Simulation summary

Formula  System  Functional  Remark  Result
amorphous Ga-Zn-O with Ga:Zn = 5:1  Zn atom (bonded to 5 O; 3.95 Å from the defect) at interstitial H (charge +1; as a hydroxyl; nearest metals Ga at 2.3 Å, Ga at 2.4 Å, Ga at 2.7 Å, Ga at 2.9 Å and Ga at 3.0 Å)  DFT-r2SCAN  such values missed their lab check; a learned potential made the glass  ⁶⁷Zn quadrupolar coupling constant C_Q 15.5 MHz; asymmetry parameter η of the electric field gradient tensor 0.45
Mn_2 on fully CH3-terminated Si(111) (one CH3 on each top Si atom)  no chemical reaction with the support  rev-vdW-DF2  the same calculation in r2SCAN+rVV10 missed its lab check; may include a change of the surface itself; an atom lies within the surface; rests on an intact structure that is metastable against reacting with the surface; the flat form isn't level  E_upright/heaped − E_flat -0.74 eV
(110) surface of ZnF2  ligand transfer F* + B(CH3)3 → CH3* + BF(CH3)2, which hands CH3 to a top Zn atom (originally bonded to 5 F), 1.65 nm^2 surface supercell  r2SCAN+rVV10  not checked against measurements  adsorption energy of the unreacted molecule (negative = exothermic) -0.87 eV; reaction energy ΔE = E(separated products) − E(separated reactants) 0.63 eV; energy of the adsorbed product state with respect to the separated reactants -0.23 eV; reaction energy of the product desorption step 0.86 eV
(2×1) Si0.5Ge0.5(100) with one hydrogen atom chemisorbed on each atom of the surface dimers  etch step (*Ge)2(*SiH)Ge• + HCl(g) → (*Ge)2(*SiH)GeCl + H(g) (the dangling bond taking Cl from HCl), supercell cross-section 1.22 nm²  transition-state theory on HSE06-D3(BJ)//r2SCAN+rVV10 with a ωB97M-V cluster correction  r2SCAN+rVV10 missed its lab check on barriers; one random arrangement of the alloy; semilocal DFT tends to lower or remove radicals' barriers  log10 of the elementary-step rate per free surface site in s⁻¹ from the gas at p = 1 Torr and T = 25 °C -12.6; log10 of the elementary-step rate per free surface site in s⁻¹ from the gas at p = 1 Torr and T = 250 °C -5.3; log10 of the elementary-step rate per free surface site in s⁻¹ from the gas at p = 1 Torr and T = 600 °C -1.2; log10 of the rate constant in s⁻¹ for reaction from the adsorbed state at 25 °C -6.3; log10 of the rate constant in s⁻¹ for reaction from the adsorbed state at 250 °C 2.2